Calculated properties

DFT (r2SCAN) run on amorphous indium gallium zinc oxide with an atomic ratio of In:Ga:Zn = 2:3:1, Ga atom (with a share of the trapped electrons; neighbours O at 1.86, 1.90 and 1.91 Å; nearest metal In at 2.61 Å; 1.95 Å from the defect) at an O vacancy with one H 4.2 Å away (charge -1; as H on metal; the missing O was bonded to 2 In and 2 Ga; the metals nearest to the vacant site are In at 1.6 Å, Zn at 1.8 Å, Ga at 1.9 Å, Ga at 3.1 Å and Ga at 3.6 Å) (remark: a learned potential made the glass; it may ionize in a larger cell; metals trap two of the electrons, and in HSE06 such forms are almost never as stable as charge +1) finished: sphere-projected s population difference for the same atom (defective minus defect-free) = 0.09
DFT (r2SCAN) run on amorphous indium gallium zinc oxide with an atomic ratio of In:Ga:Zn = 1:3:6, Ga atom (with a share of the trapped electrons; neighbours O at 1.91, 1.92 and 1.96 Å; nearest metal Zn at 2.49 Å; 1.54 Å from the defect) at an O vacancy with one H 2.9 Å away (charge -1; as H on metal; the missing O was bonded to 1 Ga and 2 Zn; the metals nearest to the vacant site are Ga at 1.5 Å, Zn at 1.7 Å, Zn at 1.8 Å, Zn at 2.7 Å and Ga at 3.3 Å) (remark: a learned potential made the glass; metals trap two of the electrons, and in HSE06 such forms are almost never as stable as charge +1) finished: sphere-projected s population difference for the same atom (defective minus defect-free) = 0.11